Computed values

We ran r2SCAN meta-GGA on monoclinic SrNiSn in C2/m, No. 12 and found that its ⟨V_Bader⟩(Sr) is 20.8 Å^3, its ⟨V_Bader⟩(Ni) is 20.0 Å^3 and its ⟨V_Bader⟩(Sn) is 34.6 Å^3.
We ran r2SCAN meta-GGA on cubic CaB12 in Fm-3m, No. 225 and found that its ⟨V_Bader⟩(Ca) is 10.7 Å^3 and its ⟨V_Bader⟩(B) is 7.9 Å^3.
When Zr5Sn3S in P63/mcm is calculated with r2SCAN meta-GGA, the ⟨V_Bader⟩(Zr) is 16.5 Å^3, the ⟨V_Bader⟩(Sn) is 29.3 Å^3 and the ⟨V_Bader⟩(S) is 19.7 Å^3.
We ran r2SCAN meta-GGA on monoclinic Cu7Ag in C2/m, No. 12 and found that its ⟨V_Bader⟩(Cu) is 11.8 Å^3 and its ⟨V_Bader⟩(Ag) is 15.0 Å^3.
When FeAs3O9 in Cc is calculated with r2SCAN+U, the ⟨V_Bader⟩(Fe) is 7.6 Å^3, the ⟨V_Bader⟩(As) is 8.0 Å^3 and the ⟨V_Bader⟩(O) is 16.2 Å^3.
We ran r2SCAN meta-GGA on tetragonal MgNiPt6 in P4/mmm, No. 123 and found that its ⟨V_Bader⟩(Mg) is 4.9 Å^3, its ⟨V_Bader⟩(Ni) is 9.9 Å^3 and its ⟨V_Bader⟩(Pt) is 17.2 Å^3.
We ran r2SCAN meta-GGA on triclinic Cs4B9S9 in P-1, No. 2 and found that its ⟨V_Bader⟩(Cs) is 39.8 Å^3, its ⟨V_Bader⟩(B) is 5.6 Å^3 and its ⟨V_Bader⟩(S) is 34.5 Å^3.
When rhombohedral K2U(BO3)2 in R-3m, No. 166 is calculated with r2SCAN+U, the ⟨V_Bader⟩(K) is 18.8 Å^3, the ⟨V_Bader⟩(U) is 17.2 Å^3, the ⟨V_Bader⟩(B) is 1.7 Å^3 and the ⟨V_Bader⟩(O) is 16.4 Å^3.
We ran r2SCAN meta-GGA on monoclinic Cd7(HPO4)2(PO4)2(SeO3)2 in P21/c, No. 14 and found that its ⟨V_Bader⟩(Cd) is 15.1 Å^3, its ⟨V_Bader⟩(H) is 1.4 Å^3, its ⟨V_Bader⟩(P) is 2.8 Å^3, its ⟨V_Bader⟩(Se) is 16.5 Å^3 and its ⟨V_Bader⟩(O) is 15.2 Å^3.
When trigonal Ti9C2O4 in P-3c1, No. 165 is calculated with r2SCAN meta-GGA, the ⟨V_Bader⟩(Ti) is 11.5 Å^3, the ⟨V_Bader⟩(C) is 13.4 Å^3 and the ⟨V_Bader⟩(O) is 9.9 Å^3.
We ran r2SCAN meta-GGA on tetragonal Co14IrPt in P4/mmm, No. 123 and found that its ⟨V_Bader⟩(Co) is 10.7 Å^3, its ⟨V_Bader⟩(Ir) is 17.0 Å^3 and its ⟨V_Bader⟩(Pt) is 17.0 Å^3.
When tetragonal La2YScO in P4/mmm, No. 123 is calculated with r2SCAN+rVV10, the ⟨V_Bader⟩(La) is 30.0 Å^3, the ⟨V_Bader⟩(Y) is 28.9 Å^3, the ⟨V_Bader⟩(Sc) is 22.4 Å^3 and the ⟨V_Bader⟩(O) is 13.3 Å^3.